polar orthorhombic (Pca21) Hf0.5Zr0.5O2 with Ga on 6.25% of the cation sites and Ta on 6.25% of the cation sites, stress-free, one quasi-random Hf14Zr14Ga2Ta2O64 cell, uniform polarization reversal with the polar and spacer layers swapping roles by r2SCAN meta-GGA (remark: not checked against measurements; another path to the same state is lower) -> polarisation switching barrier 39.6 meV per formula unit
(111) surface of iridium with 25% of its fcc hollows occupied by oxygen in a 2×2 superstructure, S atom (bonded to 3 Ir of the surface) of adsorbed atomic S, at a coverage of 0.98/nm² by PBEsol ΔSCF on r²SCAN+rVV10 geometries -> binding energy of the S 2p3/2 photoemission line (zero at the Fermi level, calibrated using one measured line) 162.16 eV
splitting of CH2C(C)CCHCHC* into co-products CCHCHC* and CH2CC* on the (0001) face of ruthenium by RPBE//rev-vdW-DF2 (remark: not checked against measurements) -> ΔE_rxn (species adsorbed separately) -0.40 eV
vacant N site near the interface of SiO2 on both polar faces of GaN, 3.9 Å into the GaN from interface 1 (Ga-face (0001) GaN against SiO2), site bonded to 4 Ga by HSE06 hybrid DFT (remark: one site in one model) -> total spin magnetisation in charge state -1 0.00 μB, shortest Ga···Ga separation across the vacancy, charge state -1 2.66 Å
an extra C atom in amorphous W2N, mean over cells by r²SCAN on a learned potential's geometries (remark: a learned potential made the glass) -> mean hop length along the easiest endless path 1.3 Å
isolated neutral Ar–Lu diatomic system, lowest-energy state found, with respect to the isolated atoms by scalar-relativistic LDA (remark: not checked against measurements) -> interatomic potential energy U(r) at r = 0.3 Å 7433.7 eV, interatomic potential energy U(r) at r = 0.35 Å 4955.3 eV, interatomic potential energy U(r) at r = 0.4 Å 3423.8 eV, interatomic potential energy U(r) at r = 0.45 Å 2405.7 eV, interatomic potential energy U(r) at r = 0.5 Å 1715.8 eV, interatomic potential energy U(r) at r = 0.6 Å 931.9 eV
gas-phase reaction Zr(OtBu)4 → Zr(OtBu)3 + OtBu by r²SCAN-D4//PBE0-D3(BJ) (remark: not checked against measurements) -> enthalpy of bond dissociation at 298 K 459.2 kJ mol⁻¹
initially clean Ag(111) after adsorption of 10.4 Cl atoms per nm², removal of one surface atom as Ag(g), 0.86 nm² surface cell by RPBE//r²SCAN+rVV10 (remark: not checked against measurements; a rebuilt layer, which a real surface needn't reach; an upper bound) -> removal energy at the easiest site found, with any ligands taken from the surface 2.08 eV
the gas-phase dissociative electron attachment e⁻ + Si(O)Me2 → Si(O)Me + CH3⁻ by CCSD(T)//ωB97X-D3(BJ) (remark: not checked against measurements) -> thermochemical reaction threshold ΔE(0 K) 3.56 eV
vapor-phase conversion of NbF5 and SiCl3 into NbF4 and SiCl3F by an abstraction mechanism by ωB97X-D3(BJ) -> molar reaction entropy ΔrS at T = 298 K and p = 1 bar 4.8 J/(mol K), zero-point vibrational energy contribution to the heat of reaction 0.9 kJ mol⁻¹
Cu interstitial in a-GeO2, q = 0, mean over supercells by HSE06 on r²SCAN geometries (remark: not checked against measurements; a learned potential made the glass) -> barrier for 10 Å migration out of its deepest site 1.95 eV
amorphous In2O3, mean spectrum of 8 random O atoms, defect-free quenched configuration #3, spectral broadening 1 eV, measured ZnO peak used as the energy calibration standard by LAK with a full core hole on r²SCAN geometries (remark: not checked against measurements; a learned potential made the glass) -> maximum cross-section σ_max of the 1st of 2 O K-edge absorption peaks 0.97 Mb, O K-edge absorption cross section at the 2nd of 2 peaks 0.64 Mb